First-principles data

orthorhombic Ni₂AuSn (Ama2), at 4 GPa
functional: PBEsol
near-Fermi-level density of states (DOS, window half-width ≈ 0.2 eV): 0.637 states/eV per atom

tetragonal Sr₃Al₂O₆ (I4/mmm), +2.4% (100) biaxial strain, out-of-plane dimension fixed
functional: LDA
mh* (harmonic average over directions): 1.081 m_e